{"formula": "Si_3≡C• defect near the interface of SiO2 on the polar faces of 4H-SiC", "case": "0.8 Å into the 4H-SiC from interface 2, the C face, (000-1), of 4H-SiC against SiO2, total charge 0, reaction: C-H + H2O → C-OH + H2", "xc": "r2SCAN", "remark": "one path at one site in one model; not checked against measurements", "initial-state energy relative to the isolated neutral passivated site and gas-phase H2O [eV]": 0.96, "transition-state energy relative to the isolated neutral passivated site and gas-phase H2O [eV]": 5.05, "relative energy of the final state (zero = neutral passivated site alone + H2O gas) [eV]": 3.25}